DFT results

Ag3PTe4 in No. 31 by r2SCAN+rVV10 => C44 12.2 GPa, C55 9.6 GPa, C66 11.2 GPa
CoGa2O4 in P4122 by r2SCAN+U => conduction-band effective mass parallel to the ab plane 0.29 m₀, conduction-band effective mass along c 0.30 m₀
FeCo2 in No. 65 by r²SCAN => Fe-3d N(EF) per eV per Fe atom 0.49, Co-3d N(EF) per eV per Co atom 0.62
Rb3AcNp2O9 in No. 164 by r2SCAN+U => magnetic moment 0.00 Bohr magnetons per atom
BaCaPdAl in No. 160 by r2SCAN+rVV10 => Vzz at the Al nucleus 1.97 ×10²¹ V/m², aluminum electric field gradient (EFG) asymmetry parameter 0.00, magnitude of CQ(Al) 7.00 MHz, frequency of the uppermost Al NQR line 2.10 MHz
Ni4AuGa3 in No. 123 by r²SCAN => number of electrons in occupied 4p states per Ga atom 2.5, Ga 4p-band center vs. EF (occupied states) -4.65 eV
Tl2ThF6 in No. 189 by r²SCAN => ΔEf -3.35 eV per atom
CaNi4Ge6 in I-42m by r²SCAN => imaginary dielectric function ε2 (interband only) at 3 eV 17, imaginary dielectric function ε2 (interband only) at 5 eV 8.9
Mg2Ni12Si7 in No. 174 by r²SCAN => ΔEf -0.48 eV per atom
Li2HgSnSe4 in No. 121 by r2SCAN+rVV10 => average Bader volume of Li 3.7 Å3, average Bader volume of Hg 27.1 Å3, average Bader volume of Sn 21.2 Å3, average Bader volume of Se 37.5 Å3
HoY4N5 in I4/mmm by r²SCAN => electron effective mass for density of states calculations 0.62 m₀, conduction-band effective DOS at room temperature 1.2e+19 cm^-3, energy offset of the second conduction band from the first 0.24 eV, hole effective mass 0.51 m₀, hole density-of-states effective mass 1.3 m₀, effective DOS Nv (T = 300 K) 3.5e+19 cm^-3
InBrCl4 in C2/c by r2SCAN+SOC => spin-splitting energy ΔE (VB) 0.00 meV, valence-band linear Rashba/Dresselhaus spin-splitting coefficient 0.00 eV Å, SOC-induced conduction-band spin splitting 0.00 meV, linear spin-splitting coefficient of the conduction band 0.00 eV Å
Ag2AuZn4 in No. 65 by r²SCAN => DOS at EF 0.25 per eV per atom
PdAu2Zn4 in No. 65 by r²SCAN => average Bader volume of Pd 18.3 Å3, average Bader volume of Au 20.9 Å3, average Bader volume of Zn 13.4 Å3
Ti5ZnAl4 in No. 123 by r²SCAN => bulk modulus B0 119 GPa
C2H9AgN2O2 in No. 14 by r2SCAN+rVV10 => energy separation ΔE to the next valence band 0.00 eV